DFT results

compound	symmetry	system	functional	remark	result
SnSi2C3	Imm2	isolated sheet, 2 layers	rev-vdW-DF2	-	density of states within about 0.2 eV of the Fermi energy 0.235 states/eV per atom
B20-type MnGe	-	(0 0 1) face, 9.2 Å film	LDA	-	density of states within about 0.2 eV of the Fermi energy 0.694 states/eV per atom; spin polarisation in the vicinity of the Fermi level -17.91 %; largest atomic spin magnetic moment 2.498 Bohr magnetons
CaBe2Ge2	P4/nmm	(1 0 0) face, 6.0 Å film	r²SCAN+D3(BJ)	-	density of states within about 0.2 eV of the Fermi energy 0.380 states/eV per atom
Fe3Co2Ni	P-3m1	-	GGA-PBEsol	-	density of states within about 0.2 eV of the Fermi energy 1.232 states/eV per atom; spin polarisation in the vicinity of the Fermi level -75.58 %; largest atomic spin magnetic moment 2.783 Bohr magnetons
ThB6	Pm-3m	-	r²SCAN+D4	-	density of states within about 0.2 eV of the Fermi energy 0.214 states/eV per atom
petříčekite (CuSe2)	-	-	GGA-PBE	-	density of states within about 0.2 eV of the Fermi energy 0.485 states/eV per atom
NiCu5	C2/m	(0 1 0) face, 5.4 Å film	GGA-PBEsol	doubtful	density of states within about 0.2 eV of the Fermi energy 0.434 states/eV per atom
CoAl3	R-3m	-	r²SCAN	-	density of states within about 0.2 eV of the Fermi energy 0.373 states/eV per atom; average Fermi velocity 6.333 10⁵ m/s; spin polarisation in the vicinity of the Fermi level -29.84 %; largest atomic spin magnetic moment 0.979 Bohr magnetons